Calculated properties

Compound	Symmetry	Case	Theory	Remark	Result
FeNi5Ir2	Pbam	-	DFT-r2SCAN	-	electric field gradient V_zz at Ir -1.13 ×10²¹ V/m²; η of the EFG at Ir 0.81; absolute value of eQV_zz/h at the iridium nucleus 22.3 MHz; highest Ir NQR frequency 12.3 MHz
BaCu(SeO3)2	C2/c	-	DFT-r2SCAN	-	rms displacement u_rms of Se along [100] at T = 298 K 0.123 angstrom; RMS atomic displacement (Se, b axis, 298 K) 0.103 angstrom; r.m.s. amplitude of thermal vibration of Se along the c-axis at T = 298 K 0.101 angstrom; rms displacement u_rms of O along [100] at T = 298 K 0.164 angstrom; RMS atomic displacement (O, b axis, 298 K) 0.128 angstrom; r.m.s. amplitude of thermal vibration of O along the c-axis at T = 298 K 0.119 angstrom
Ba4CuAu	P21/c	197Au Mössbauer resonance	DFT-r2SCAN	-	quadrupole splitting (QS) at the Au site -0.50 mm/s; electric field gradient V_zz at Au -4.61 ×10²¹ V/m²; η of the EFG at Au 0.44
tetragonal TlInSe2 (211)/monoclinic Ga2O3 (100) heterojunction	-	-	r2SCAN+rVV10 with HSE06 band edges	this method missed its lab check	conduction band offset E_c(TlInSe2) − E_c(Ga2O3) -0.01 eV
Cs2HgSn3Se8	P212121	-	r2SCAN+rVV10	-	electric field gradient V_zz at Hg 5.62 ×10²¹ V/m²; η of the EFG at Hg 0.57; absolute value of eQV_zz/h at the mercury nucleus 52.6 MHz; highest Hg NQR frequency 27.7 MHz
ScHfAu2Ga2	P-6m2	-	DFT-r2SCAN	-	electric field gradient V_zz at Au 19.4 ×10²¹ V/m²; η of the EFG at Au 0.00; absolute value of eQV_zz/h at the gold nucleus 256 MHz; highest Au NQR frequency 128 MHz
CsCrP2S7	C2	at 600 K	DFT-r2SCAN	-	lattice thermal conductivity κ_L of an individual 100 nm crystallite along the a axis 0.90 W/m·K; lattice thermal conductivity along the b axis within a single 100 nm grain 0.49 W/m·K; intragrain lattice thermal conductivity along c for a grain size of 100 nm 0.16 W/m·K
tetragonal ZnSb2O6 (101)/orthorhombic TlI (010) heterojunction	-	-	r2SCAN+rVV10 with HSE06 band edges	this method missed its lab check	conduction band offset E_c(ZnSb2O6) − E_c(TlI) -2.23 eV
MgZrCoPt	F-43m	-	r2SCAN + spin-orbit coupling	-	magnetic anisotropy energy (MAE) -1.0 meV per magnetic atom
YMn3Ni2	Amm2	-	DFT-r2SCAN	-	plasma energy 2.63 eV; Fermi-surface rms average of v_F 2.65 ×10⁵ m/s; product of electrical resistivity ρ and carrier mean free path λ 21.1 ×10⁻¹⁶ Ω m²; minimum unscreened plasma frequency 2.17 eV; largest principal plasma frequency 3.18 eV; figure of merit ρλ along the optimal transport axis 14.9 ×10⁻¹⁶ Ω m²
rhombohedral LaAlO3	R-3c	vacancy–N complex (V(O)–N(O))	DFT-HSE06	N_O–v_O(+5) may not be converged	charge-state transition level (+3/+5) referenced to the VBM 0.95 eV; charge-state transition level (+3/+5) under the CBM 4.52 eV
SrHfPt2	P4/mmm	-	DFT-r2SCAN	-	absolute value of eQV_zz/h at the hafnium nucleus 1103 MHz; highest Hf NQR frequency 236 MHz; electric field gradient V_zz at Pt -14.2 ×10²¹ V/m²; η of the EFG at Pt 0.00